DFT results

heavily doped CdTe (F-43m) with 6.25% substitution of Te by Br ([Br] = 9.0×10²⁰ cm⁻³), periodically repeated neutral impurity, at the pure host's r2SCAN+rVV10 lattice constants, SOC not included by LAK on r2SCAN geometries (remark: not checked against measurements) -> Fermi energy measured from the bottom of the conduction band for rigid filling of the undoped host bands with as many electrons 1.097 eV, density of states at EF with the host bands unperturbed and EF shifted to give the same electron concentration 5e+21 per eV per cm³
O dangling bond (backed by two Hf) with F in place of the O near the interface of amorphous HfO2 on monolayer MoS2, 1.4 angstroms inside the HfO2 (amorphous) from interface 2 by HSE06+D3(BJ) (remark: one site in one model; shallow levels aren't counted) -> charge state stable throughout the bandgap of single-layer MoS2 0.00 e